Within r2SCAN+rVV10, Ba5Bi3F in I4/mcm is found to have a closest Ba–F contact distance of 2.63 Å and a closest Ba–Bi contact distance of 3.46 Å.
Within DFT-r2SCAN, cubic rhenium trioxide is found to have a closest Re–O contact distance of 1.87 Å.
Within r2SCAN+rVV10, Sr4SbAsI2 in P2/m is found to have a closest Sr–As contact distance of 3.09 Å, a closest Sr–Sb contact distance of 3.20 Å and a closest Sr–I contact distance of 3.51 Å.
Fr4Tl5As in I4 was studied in DFT-r2SCAN, where its closest Tl–As contact distance equals 2.89 Å, its Tl–Tl nearest-neighbor distance equals 3.04 Å and its closest Fr–Tl contact distance equals 3.97 Å.